PBEsol gives rhombohedral KRhSe$_{2}$ (R3m) a hole conductivity effective mass (directional harmonic mean) of 1.297 m₀, a polycrystalline shear modulus in the Voigt-Reuss-Hill approximation of 29.19 GPa, a VRH-averaged elastic modulus E of 75.00 GPa, a single-crystal elastic constant C11 of 115.5 GPa and a single-crystal elastic constant C12 of 45.28 GPa.
HSE06 gives orthorhombic BiMg$_{2}$SbSr (Cmcm) a mean atomic volume of 30.1 Å³ per atom.
r2SCAN gives Na2SiSO6 (R3) (remark: doubtful) a hole conductivity effective mass (directional harmonic mean) of 7.119 m₀.
PBEsol gives HfZr4 (I4/m) a single-crystal elastic constant C33 of 125.3 GPa, a single-crystal elastic constant C44 of 53.15 GPa, a Drude ħω_p (rms average over x, y and z) of 5.979 eV, a Drude ħω_p (ab-plane component) of 5.955 eV, a Drude plasma energy ħω_p along the c axis of 6.026 eV and a (ρλ)_avg over directions of 6.626 10⁻¹⁶ Ω m².